First-principles data

With optB88-vdW//rev-vdW-DF2, we obtain for the reaction Mo(CH2CHCH2)Cp(CO)2* → Mo(CH2CHCH2)Cp(CO)* + CO* on Mo(110) precovered with 4.6 NH per nm² (slab area 1.75 × 10⁻¹⁴ cm² per cell) (remark: the same calculation in rev-vdW-DF2 missed its lab check on clean surfaces' barriers; the barrier may be too high, as the path starts above the reactants' lowest state) an activation energy (Ea) relative to the adsorbed reactant state of 0.65 eV, an ETS relative to the gas-phase reactant of -3.82 eV and a change in apparent activation energy relative to the clean surface, both measured from the gas phase of 0.69 eV.
Calculations on Si dangling bond with two Si and one O back bonds near the Si(001)/HfSiO4 interface (0.7 Å into the Si from interface 1, the upper (001) face of Si against HfSiO4, total charge 0, reaction: Si-H + HCl → Si-Cl + H2) with r²SCAN+rVV10 (remark: one path at one site in one model; the products have a lower arrangement; not checked against measurements) yield an energy of the final state with respect to the neutral passivated site alone and a free HCl molecule of -0.13 eV.
Calculations on one scandium atom on free-standing monolayer 1H-TaS2 with oxygen in place of one sulfur of the upper face (adsorbed from above, 48-atom sheet supercell) with rev-vdW-DF2 yield an adatom-side work function of 5.09 eV.
Calculations on a fluorine–fluorine defect pair (F_O–F_O) in bixbyite yttrium sesquioxide (charge -1, spin 1/2, about C1 symmetry, nucleus: F with 4 Y at 2.34 to 2.49 Å and 1 F at 2.49 Å, part of the defect, 2.34 Å from the atom with the most spin) with DD-PBE0 on HSE06 geometries yield an isotropic ¹⁹F hyperfine coupling constant of 5.92 MHz, a ¹⁹F dipolar hyperfine coupling T (A∥ = A_iso + 2T) of 1.59 MHz and an integrated spin magnetization in the atom's Voronoi volume of 0.002 electrons.
Calculations on an O atom (bonded to 1 In, 1 Ga and 2 Zn; 3.90 Å from the defect) at interstitial H (charge +1; as a hydroxyl; nearest metals In at 2.5 Å, In at 2.6 Å, Ga at 2.6 Å, Zn at 2.7 Å and In at 2.7 Å) in amorphous In-Ga-Zn oxide (In:Ga:Zn = 2:1:3) with DFT (r2SCAN) (remark: not checked against measurements; a learned potential made the glass; without the cell's charged background, about 0.2 eV higher per unit of positive charge; with the core hole its sign may differ) yield an initial-state contribution to the O 1s binding energy shift from the average over O atoms in the defect-free film of 0.41 eV and an initial-state O 1s core-level shift (CLS) from the same atom's binding energy in the pristine structure of 0.20 eV.
With rev-vdW-DF2, we obtain for the band of the bend of SiH bonded to three Si (4 modes per cell) at the reacting site after the step N-H* + MoO2Cl2 → N-MoO2Cl* + HCl on Si(100)-(2×1), with one NH2 and one H on each dimer, and every NH2 on the same side of the row (1.2 nm² cell) (remark: not checked against measurements; the product may have lower forms) an out-of-plane IR intensity per cell of 3.4 km/mol.
With r²SCAN ΔSCF, we obtain for an In atom (with a share of the trapped electrons; neighbours O at 2.09, 2.13, 2.15, 2.59 and 2.64 Å; nearest metal Ga at 2.57 Å; 3.07 Å from the defect) at an O vacancy holding one H (charge -1; as H on metal; the missing O was bonded to 1 In and 3 Ga; nearest metals Ga at 1.4 Å, Ga at 2.0 Å, Ga at 2.3 Å, In at 3.1 Å and Ga at 3.3 Å) in amorphous oxide of In and Ga in the atomic ratio 1:2 (remark: not checked against measurements; a learned potential made the glass; metals trap two of the electrons, and in HSE06 such forms are almost never as stable as charge +1; without the cell's charged background, about 0.2 eV higher per unit of positive charge) a ΔBE(In 3d) relative to the In mean in the defect-free film of -0.39 eV.
Calculations on As on Si's site next to B on C's site in 4H-SiC [P63mc] (4H polytype, charge +1, spin 1/2, on the quasi-cubic site of C and the quasi-cubic site of Si, about C1 symmetry, nucleus: As with 3 C at 1.93 Å and 1 B at 1.94 Å, part of the defect, 1.94 Å from the atom with the most spin) with hybrid DFT (HSE06) (remark: probably depends on the cell's size) yield a ⁷⁵As nuclear quadrupole coupling constant of -104 MHz, a quadrupolar asymmetry parameter ηQ of 0.07, an integrated spin magnetization in the atom's Voronoi volume of -0.001 electrons, a site-projected net spin of s character (PAW sphere) of -0.002 electrons, a PAW-sphere p spin population of the atom of -0.008 electrons and a d-orbital spin population in the atom's PAW sphere of 0.006 electrons.
Calculations on a Si dangling bond (backed by two Si and one Ge) with added Cl near the interface of SiO2 on Si0.5Ge0.5(001) strained to Si (0.8 angstroms inside the Si0.5Ge0.5 from interface 2) with hybrid DFT (HSE06) (remark: one site in one model; shallow levels aren't counted; a lower structure may be missing) yield a stable charge state across the Si0.5Ge0.5 band gap of 0.00 e.
With LAK on r²SCAN geometries, we obtain for an O atom (bonded to 1 In, 1 Ga and 1 Zn; 3.52 Å from the defect) at an O vacancy with one H 2.6 Å away (charge -1; as H on metal; the missing O was bonded to 1 Ga and 3 Zn; the metals nearest to the vacant site are Ga at 1.5 Å, Zn at 1.7 Å, Zn at 1.8 Å, Zn at 3.0 Å and Ga at 3.3 Å) in amorphous indium gallium zinc oxide with an atomic ratio of In:Ga:Zn = 1:3:2 (remark: such values missed their lab check; a learned potential made the glass; metals trap two of the electrons, and in HSE06 such forms are almost never as stable as charge +1) a NQCC C_Q for ¹⁷O of 4.81 MHz.
Calculations on the reaction IrCl(CO)3* → Ir(CO)3* + Cl* on Si-terminated IrSi(011) (axes b < a < c) precovered with 7.6 CH3 per nm² (slab area 1.57 × 10⁻¹⁴ cm² per cell) with optB88-vdW//rev-vdW-DF2 (remark: the same calculation in rev-vdW-DF2 missed its lab check on clean surfaces' barriers; the saddle has no imaginary mode on a rigid slab; the surface itself rearranges; the layer rearranges into a higher form than its reference, and a lower one may exist; it binds differently on the clean surface) yield a change in apparent activation energy relative to the clean surface, both measured from the gas phase of 3.16 eV.
With hybrid DFT (HSE06), we obtain for the O-site Cl dopant in amorphous InGaZnO (In/Ga/Zn = 1/2/1) (site-averaged) (remark: a learned potential made the glass; not checked against measurements; a lower hop is often missed; one hop doesn't show how mobile it is) a minimum hopping barrier Eb of Cl in charge state +1 of 2.15 eV.